First-principles data

r²SCAN gives the (100) surface of Fe10Si (C2/m) (film 5.0 angstroms in thickness) a surface energy per unit area of 2.73 J/m².
PBEsol gives the (010) surface of MgCu2SnSe4 (Pmn2_1) (film 14.0 angstroms in thickness) a surface energy per unit area of 0.55 J/m².
BLYP+U predicts that the (001) surface of Ti2AlO5 (Cmcm) (19.3 Å film) (remark: doubtful: it includes the strain energy of another functional's geometry) has a surface energy per unit area of 1.31 J/m².
PBEsol+U+SOC gives the (100) surface of NdNi2P2 (I4/mmm) (3.9 Å film) (remark: doubtful: it includes the strain energy of another functional's geometry) a surface energy per unit area of 1.60 J/m².
r²SCAN gives the (10-10) surface of MgLaRu (P-62m) (film 18.8 angstroms in thickness) a surface energy per unit area of 0.79 J/m².
HSE06 gives the (010) surface of MgHgS2 (Cm) (7.6 Å film) (remark: doubtful: it includes the strain energy of another functional's geometry) a surface energy per unit area of 0.30 J/m².
r²SCAN predicts that the (110) surface of NbV4Fe5 (P4/mmm) (7.9 Å film) (remark: doubtful) has a surface energy per unit area of 2.42 J/m².
HSE06 gives the (10-10) surface of Zr2V3Ru (P63/mmc) (9.0 Å film) (remark: doubtful: it includes the strain energy of another functional's geometry) a surface energy per unit area of 2.40 J/m².
r²SCAN gives the (110) surface of InAl5 (P4/mmm) (film 10.4 angstroms in thickness) a surface energy per unit area of 0.76 J/m².
PBEsol gives the (110) surface of InSnI3 (C2/m) (film 8.6 angstroms in thickness) a surface energy per unit area of 0.15 J/m².
LDA gives the (001) surface of HfRhSi (Pnma) (film 11.1 angstroms in thickness) (remark: doubtful: it includes the strain energy of another functional's geometry) a surface energy per unit area of 2.95 J/m².
rev-vdW-DF2 gives the (001) surface of Ti5NbAl6 (Immm) (film 5.9 angstroms in thickness) (remark: doubtful: it includes the strain energy of another functional's geometry) a surface energy per unit area of 1.86 J/m².
HISS predicts that the (100) surface of Y3Ge2 (P4/mbm) (film 3.8 angstroms in thickness) (remark: doubtful: it includes the strain energy of another functional's geometry) has a surface energy per unit area of 1.45 J/m².
r²SCAN predicts that the (001) surface of Sr3AgIn (Cmcm) (film 5.6 angstroms in thickness) has a surface energy per unit area of 0.50 J/m².
PBEsol predicts that the (10-10) surface of Mg2Eu (P6_3/mmc) (film 16.2 angstroms in thickness) has a surface energy per unit area of 0.72 J/m².
r²SCAN gives the (101) surface of V2Pt (I4/mmm) (film 12.9 angstroms in thickness) a surface energy per unit area of 2.60 J/m².